Relaxed structures from a DFT study of these cases:
- MoF6 adsorbed on amorphous InGaZnO4 with 6.9 OH per nm²
- the reaction MoF6 → MoF5* + F* (with one of the surface's O pulled off it and onto the Mo) on amorphous InGaZnO4 with 6.9 OH per nm²
- the reaction O-H* + MoF6 → O-MoF5* + HF (with that O pulled off the surface in the product's settled form) on amorphous InGaZnO4 with 6.9 OH per nm²

They can include metastable forms and reference structures, such as a clean host or a free molecule. Learned potentials proposed many of the starting structures, and made any amorphous part.

A slab (F5Ga12H13In12MoO55Zn12), relaxed in r2SCAN+rVV10 with the first 49 atoms held:
110
Lattice="10.829 0 0 0.3179 10.7511 0 0 0 30" pbc="T T F"
H 6.159 1.301 6.038
H 9.985 6.903 6
O 6.706 1.677 6.732
H 1.832 8.44 6.737
O 10.09 6.826 6.95
O 8.868 9.608 7.05
H 6.772 5.285 7.134
O 2.513 8.651 7.381
H 3.297 10.146 7.561
Zn 3.717 7.121 7.902
Zn 6.086 3.032 8.03
O 6.423 4.947 7.963
O 2.601 5.678 8.016
In 7.698 0.346 8.124
Zn 0.766 6.134 8.088
Ga 9.493 8.29 8.071
O 3.888 10.652 8.162
O 5.386 7.717 8.442
O 4.489 2.702 9.114
O 0.259 7.92 9.051
O 1.716 3.176 9.243
Zn 1.709 9.127 9.236
Ga 4.83 9.322 9.173
O 7.258 2.042 9.269
In 2.622 1.39 9.402
H 9.552 5.044 9.396
O 10.501 5.272 9.447
O 8.415 7.617 9.45
O 6.345 10.305 9.376
In 3.377 4.463 9.578
In 6.727 6.307 9.645
O 9.246 10.39 9.787
O 0.994 0.127 9.881
O 3.435 8.628 10.243
In 5.629 1.426 10.6
O 8.09 4.944 10.619
O 4.987 5.459 10.582
Ga 10.218 0.599 10.681
O 9.913 2.411 10.734
Zn 8.079 2.971 10.749
In 10.23 7.105 10.838
In 7.68 9.351 10.783
In 0.573 3.853 10.89
O 3.678 0.929 11.12
O 2.184 5.177 11.183
Zn 4.381 7.154 11.381
O 6.286 7.765 11.385
O 6.467 2.804 11.964
Zn 2.419 8.978 11.968
O 0.585 8.474 11.89
O 6.527 0.103 12.034
O 1.489 2.368 12.145
Zn 5.577 4.416 12.166
O 10.448 5.536 12.182
O 8.784 8.347 12.401
O 9.942 0.286 12.479
Ga 8.742 4.968 12.467
Ga 2.841 1.176 12.856
O 3.259 7.324 12.901
Ga 7.14 7.621 13.065
Ga 10.302 9.316 13.092
O 8.987 3.328 13.24
In 2.545 5.39 13.182
O 3.072 10.075 13.345
In 10.665 2.037 13.443
O 7.515 5.879 13.504
In 6.184 1.298 13.726
O 4.514 4.826 13.651
O 4.148 1.834 14.021
Zn 4.086 8.545 14.222
O 5.989 8.507 14.15
O 1.463 1.269 14.448
O 1.497 4.312 14.534
O 10.801 9.554 14.831
O 6.687 3.044 14.872
O 7.265 0.044 15.113
Ga 8.485 3.249 15.121
Ga 5.422 4.366 15.188
Zn 1.959 10.223 15.194
O 9.695 1.936 15.375
O 9.338 4.919 15.478
O 8.336 7.872 15.49
Ga 6.938 9.167 15.618
In 2.574 2.476 15.675
Ga 7.887 6.11 15.66
O 2.805 8.448 15.72
Zn 9.114 0.208 15.799
Ga 0.344 4.924 15.826
O 6.187 5.751 16.03
H 1.461 7.14 16.077
O 0.57 6.742 16.204
Zn 10.153 8.235 16.165
O 4.12 3.705 16.363
H 3.305 8.581 16.536
O 2.554 0.615 16.694
O 1.111 3.661 16.954
O 5.815 9.068 17.028
H 3.319 0.307 17.19
F 8.017 3.378 17.225
H 4.201 3.994 17.279
H 5.773 8.153 17.331
O 9.773 9.771 17.288
H 0.577 3.325 17.684
O 8.267 5.883 17.754
H 9.199 9.751 18.057
F 9.953 4.207 18.819
F 6.247 4.536 18.827
Mo 8.1 4.527 18.822
F 7.986 2.84 19.657
F 8.198 5.41 20.418

A slab (F5Ga12H13In12MoO55Zn12), relaxed in r2SCAN+rVV10 with the first 49 atoms held:
110
Lattice="10.829 0 0 0.3179 10.7511 0 0 0 30" pbc="T T F"
H 6.159 1.301 6.038
H 9.985 6.903 6
O 6.706 1.677 6.732
H 1.832 8.44 6.737
O 10.09 6.826 6.95
O 8.868 9.608 7.05
H 6.772 5.285 7.134
O 2.513 8.651 7.381
H 3.297 10.146 7.561
Zn 3.717 7.121 7.902
Zn 6.086 3.032 8.03
O 6.423 4.947 7.963
O 2.601 5.678 8.016
In 7.698 0.346 8.124
Zn 0.766 6.134 8.088
Ga 9.493 8.29 8.071
O 3.888 10.652 8.162
O 5.386 7.717 8.442
O 4.489 2.702 9.114
O 0.259 7.92 9.051
O 1.716 3.176 9.243
Zn 1.709 9.127 9.236
Ga 4.83 9.322 9.173
O 7.258 2.042 9.269
In 2.622 1.39 9.402
H 9.552 5.044 9.396
O 10.501 5.272 9.447
O 8.415 7.617 9.45
O 6.345 10.305 9.376
In 3.377 4.463 9.578
In 6.727 6.307 9.645
O 9.246 10.39 9.787
O 0.994 0.127 9.881
O 3.435 8.628 10.243
In 5.629 1.426 10.6
O 8.09 4.944 10.619
O 4.987 5.459 10.582
Ga 10.218 0.599 10.681
O 9.913 2.411 10.734
Zn 8.079 2.971 10.749
In 10.23 7.105 10.838
In 7.68 9.351 10.783
In 0.573 3.853 10.89
O 3.678 0.929 11.12
O 2.184 5.177 11.183
Zn 4.381 7.154 11.381
O 6.286 7.765 11.385
O 6.467 2.804 11.964
Zn 2.419 8.978 11.968
O 0.582 8.512 11.814
O 6.498 0.083 12.024
O 1.466 2.371 12.173
Zn 5.514 4.376 12.177
O 10.456 5.54 12.184
Ga 8.757 4.957 12.449
O 8.791 8.351 12.401
O 9.921 0.286 12.478
Ga 2.837 1.169 12.857
O 3.263 7.323 12.898
Ga 7.139 7.666 13.04
Ga 10.332 9.315 13.087
In 2.557 5.392 13.193
O 9.01 3.354 13.291
O 3.118 10.066 13.332
In 10.647 1.987 13.494
O 7.588 5.935 13.516
In 6.201 1.279 13.724
O 4.553 4.869 13.702
O 4.165 1.852 13.987
O 6.008 8.397 14.245
Zn 4.092 8.534 14.233
O 1.471 1.243 14.456
O 1.551 4.335 14.587
O 10.997 9.379 14.749
O 6.694 3.002 14.907
O 7.709 10.723 14.935
Ga 8.486 3.272 15.153
Ga 5.429 4.336 15.246
Zn 1.985 10.179 15.21
O 9.684 1.95 15.444
Ga 7.882 6.131 15.472
O 9.322 4.927 15.612
Ga 6.974 9.197 15.627
In 2.602 2.45 15.669
O 8.353 7.876 15.667
O 2.882 8.418 15.76
Ga 0.356 4.894 15.867
O 6.346 5.591 16.148
Zn 10.24 8.264 16.128
Zn 8.884 0.389 16.154
H 1.495 7.066 16.159
O 0.597 6.69 16.295
O 4.091 3.727 16.411
H 3.402 8.547 16.564
O 2.667 0.574 16.658
O 5.773 9.459 16.948
H 3.518 0.224 16.951
O 0.993 3.517 16.958
H 0.314 2.922 17.302
F 8.033 3.335 17.318
H 4.488 3.449 17.251
O 10.019 9.804 17.273
H 6.134 10.11 17.563
F 7.527 0.818 17.678
H 9.62 9.769 18.147
F 5.768 2.612 18.371
Mo 7.55 2.449 18.958
F 9.352 2.003 19.065
O 7.594 3.821 19.898
F 7.072 1.216 20.231

A slab (F6Ga12H14In12MoO55Zn12), relaxed in r2SCAN+rVV10 with the first 49 atoms held:
112
Lattice="10.829 0 0 0.3179 10.7511 0 0 0 30" pbc="T T F"
H 6.159 1.301 6.038
H 9.985 6.903 6
O 6.706 1.677 6.732
H 1.832 8.44 6.737
O 10.09 6.826 6.95
O 8.868 9.608 7.05
H 6.772 5.285 7.134
O 2.513 8.651 7.381
H 3.297 10.146 7.561
Zn 3.717 7.121 7.902
Zn 6.086 3.032 8.03
O 6.423 4.947 7.963
O 2.601 5.678 8.016
In 7.698 0.346 8.124
Zn 0.766 6.134 8.088
Ga 9.493 8.29 8.071
O 3.888 10.652 8.162
O 5.386 7.717 8.442
O 4.489 2.702 9.114
O 0.259 7.92 9.051
O 1.716 3.176 9.243
Zn 1.709 9.127 9.236
Ga 4.83 9.322 9.173
O 7.258 2.042 9.269
In 2.622 1.39 9.402
H 9.552 5.044 9.396
O 10.501 5.272 9.447
O 8.415 7.617 9.45
O 6.345 10.305 9.376
In 3.377 4.463 9.578
In 6.727 6.307 9.645
O 9.246 10.39 9.787
O 0.994 0.127 9.881
O 3.435 8.628 10.243
In 5.629 1.426 10.6
O 8.09 4.944 10.619
O 4.987 5.459 10.582
Ga 10.218 0.599 10.681
O 9.913 2.411 10.734
Zn 8.079 2.971 10.749
In 10.23 7.105 10.838
In 7.68 9.351 10.783
In 0.573 3.853 10.89
O 3.678 0.929 11.12
O 2.184 5.177 11.183
Zn 4.381 7.154 11.381
O 6.286 7.765 11.385
O 6.467 2.804 11.964
Zn 2.419 8.978 11.968
O 0.573 8.492 11.906
O 6.582 0.087 11.963
O 1.541 2.364 12.224
O 10.411 5.534 12.212
Zn 5.681 4.591 12.274
Ga 8.679 4.99 12.421
O 8.784 8.317 12.353
O 10.006 0.343 12.533
Ga 2.908 1.217 12.844
O 3.272 7.333 12.887
Ga 10.242 9.327 13.068
O 8.912 3.315 13.171
O 7.162 5.697 13.19
Ga 7.166 7.547 13.161
In 2.273 5.44 13.267
O 2.976 10.161 13.324
In 10.756 2.184 13.545
In 6.51 1.292 13.575
O 4.233 4.634 13.617
O 4.414 1.687 13.879
Zn 4.057 8.604 14.134
O 5.922 8.597 14.129
O 1.006 4.066 14.559
O 1.518 1.315 14.712
Ga 4.721 3.304 14.736
O 1.278 6.626 14.784
O 10.703 9.623 14.843
O 7.434 0.053 14.967
O 6.565 2.975 15.001
Ga 8.357 3.387 14.959
O 8.206 7.784 14.955
Zn 1.851 10.207 15.035
H 1.875 7.261 15.241
O 9.616 2.12 15.413
Ga 7.065 9.193 15.427
O 9.136 4.937 15.527
Zn 9.212 0.324 15.686
Ga 0.209 5.374 15.737
O 2.865 8.626 15.677
In 1.648 2.677 16.21
Ga 8.492 6.508 16.235
O 3.724 3.351 16.31
Zn 10.666 8.531 16.424
H 3.161 8.751 16.588
O 10.241 6.795 16.846
H 4.135 2.827 17.008
F 1.107 9.943 17.143
O 0.991 4.413 17.184
F 2.713 0.969 17.274
O 6.934 9.228 17.259
O 7.089 6.505 17.375
O 9.293 9.922 17.394
H 8.259 9.639 17.518
F 0.353 1.534 17.569
H 6.801 8.314 17.584
H 0.59 4.395 18.057
H 7.156 5.895 18.113
H 9.712 10.248 18.214
F 2.911 9.581 18.614
Mo 1.507 0.35 18.822
F 1.812 2.154 19.295
O 0.328 10.63 19.422
F 2.338 0.224 20.474

A slab (Ga12H14In12O55Zn12), relaxed in r2SCAN+rVV10 with the first 49 atoms held:
105
Lattice="10.829 0 0 0.3179 10.7511 0 0 0 30" pbc="T T F"
H 6.159 1.301 6.038
H 9.985 6.903 6
O 6.706 1.677 6.732
H 1.832 8.44 6.737
O 10.09 6.826 6.95
O 8.868 9.608 7.05
H 6.772 5.285 7.134
O 2.513 8.651 7.381
H 3.297 10.146 7.561
Zn 3.717 7.121 7.902
Zn 6.086 3.032 8.03
O 6.423 4.947 7.963
O 2.601 5.678 8.016
In 7.698 0.346 8.124
Zn 0.766 6.134 8.088
Ga 9.493 8.29 8.071
O 3.888 10.652 8.162
O 5.386 7.717 8.442
O 4.489 2.702 9.114
O 0.259 7.92 9.051
O 1.716 3.176 9.243
Zn 1.709 9.127 9.236
Ga 4.83 9.322 9.173
O 7.258 2.042 9.269
In 2.622 1.39 9.402
H 9.552 5.044 9.396
O 10.501 5.272 9.447
O 8.415 7.617 9.45
O 6.345 10.305 9.376
In 3.377 4.463 9.578
In 6.727 6.307 9.645
O 9.246 10.39 9.787
O 0.994 0.127 9.881
O 3.435 8.628 10.243
In 5.629 1.426 10.6
O 8.09 4.944 10.619
O 4.987 5.459 10.582
Ga 10.218 0.599 10.681
O 9.913 2.411 10.734
Zn 8.079 2.971 10.749
In 10.23 7.105 10.838
In 7.68 9.351 10.783
In 0.573 3.853 10.89
O 3.678 0.929 11.12
O 2.184 5.177 11.183
Zn 4.381 7.154 11.381
O 6.286 7.765 11.385
O 6.467 2.804 11.964
Zn 2.419 8.978 11.968
O 0.574 8.509 11.864
O 6.593 0.077 11.962
O 1.558 2.374 12.099
O 10.387 5.539 12.226
Zn 5.649 4.564 12.307
Ga 8.663 4.971 12.434
O 8.785 8.325 12.378
O 9.979 0.371 12.513
Ga 2.92 1.176 12.863
O 3.321 7.292 12.937
Ga 10.259 9.371 13.023
Ga 7.161 7.545 13.114
O 8.892 3.281 13.175
O 7.16 5.708 13.214
In 2.292 5.415 13.284
O 3.068 10.084 13.328
In 10.784 2.194 13.427
In 6.637 1.251 13.592
O 4.226 4.54 13.686
O 4.52 1.566 13.844
Zn 4.152 8.637 14.129
O 6.063 8.558 14.231
O 1.703 1.357 14.415
O 1.005 4.068 14.542
Ga 4.676 3.143 14.759
O 10.869 9.574 14.751
O 7.767 0.068 14.94
O 1.245 6.646 14.869
Ga 8.378 3.295 14.977
O 6.573 2.914 15.062
O 8.454 7.779 15.088
Zn 1.93 10.313 15.218
H 1.917 7.215 15.312
O 9.787 2.172 15.41
Ga 7.312 9.251 15.416
O 9.089 4.871 15.539
O 2.957 8.67 15.731
Ga 0.192 5.249 15.771
Zn 10.491 8.093 15.76
Zn 9.719 0.329 15.923
In 1.353 2.413 16.161
O 3.567 3.04 16.284
Ga 8.456 6.395 16.335
H 3.34 8.703 16.612
O 0.772 0.537 16.807
O 10.239 6.649 16.9
H 4.034 2.668 17.039
O 0.877 4.192 17.224
H 6.375 5.769 17.235
O 6.999 9.262 17.234
O 9.474 9.76 17.403
O 7.046 6.421 17.456
H 6.776 8.358 17.518
H 8.472 9.576 17.566
H 0.331 4.206 18.016
H 9.964 9.916 18.216

A slab (Ga12H14In12O55Zn12), relaxed in r2SCAN+rVV10 with the first 49 atoms held:
105
Lattice="10.829 0 0 0.3179 10.7511 0 0 0 30" pbc="T T F"
H 6.159 1.302 6.038
H 9.985 6.903 6
O 6.706 1.677 6.732
H 1.832 8.441 6.737
O 10.09 6.827 6.95
O 8.868 9.608 7.05
H 6.772 5.285 7.134
O 2.513 8.652 7.381
H 3.297 10.146 7.561
Zn 3.717 7.122 7.902
Zn 6.086 3.033 8.03
O 6.423 4.947 7.963
O 2.601 5.678 8.016
In 7.698 0.346 8.124
Zn 0.766 6.134 8.088
Ga 9.493 8.29 8.071
O 3.888 10.652 8.162
O 5.386 7.718 8.442
O 4.489 2.703 9.114
O 0.259 7.92 9.051
O 1.716 3.176 9.243
Zn 1.709 9.127 9.236
Ga 4.83 9.322 9.173
O 7.258 2.042 9.269
In 2.622 1.39 9.402
H 9.552 5.045 9.396
O 10.501 5.272 9.447
O 8.415 7.617 9.45
O 6.345 10.306 9.376
In 3.377 4.463 9.578
In 6.727 6.308 9.645
O 9.246 10.39 9.787
O 0.994 0.128 9.881
O 3.435 8.629 10.243
In 5.629 1.427 10.6
O 8.09 4.944 10.619
O 4.987 5.46 10.582
Ga 10.218 0.6 10.681
O 9.913 2.412 10.734
Zn 8.079 2.971 10.749
In 10.23 7.106 10.838
In 7.68 9.351 10.783
In 0.573 3.853 10.89
O 3.678 0.929 11.12
O 2.184 5.178 11.183
Zn 4.381 7.154 11.381
O 6.286 7.766 11.385
O 6.467 2.804 11.964
Zn 2.419 8.978 11.968
O 0.569 8.519 11.856
O 6.592 0.077 11.967
O 1.562 2.375 12.102
O 10.388 5.543 12.221
Zn 5.651 4.561 12.312
Ga 8.665 4.974 12.432
O 8.774 8.324 12.405
O 9.976 0.376 12.515
Ga 2.924 1.177 12.869
O 3.326 7.293 12.935
Ga 10.257 9.375 13.022
Ga 7.139 7.537 13.096
O 8.894 3.296 13.192
O 7.164 5.71 13.212
In 2.303 5.401 13.282
O 3.082 10.079 13.326
In 10.785 2.208 13.431
In 6.642 1.259 13.594
O 4.24 4.541 13.686
O 4.516 1.568 13.87
Zn 4.166 8.63 14.125
O 6.082 8.551 14.237
O 1.698 1.341 14.414
O 0.987 4.058 14.524
O 10.869 9.555 14.749
Ga 4.689 3.148 14.779
O 1.265 6.628 14.845
O 7.778 0.061 14.941
O 6.587 2.904 15.042
Ga 8.384 3.324 15
O 8.475 7.784 15.232
Zn 1.927 10.296 15.212
H 1.926 7.213 15.282
O 9.789 2.179 15.418
Ga 7.334 9.237 15.422
O 9.104 4.882 15.597
O 2.964 8.659 15.721
Ga 0.209 5.241 15.769
Zn 10.498 8.068 15.76
Zn 9.711 0.324 15.89
In 1.348 2.384 16.162
O 3.546 3.027 16.274
Ga 8.492 6.381 16.477
H 3.322 8.658 16.613
O 0.751 0.509 16.8
H 3.6 3.79 16.86
O 10.326 6.632 16.929
O 0.977 4.197 17.21
O 6.93 9.248 17.241
O 9.492 9.768 17.43
H 6.371 9.989 17.494
O 7.112 6.24 17.591
H 8.526 9.607 17.643
H 6.757 7.127 17.739
H 0.476 4.25 18.029
H 10.018 9.952 18.216
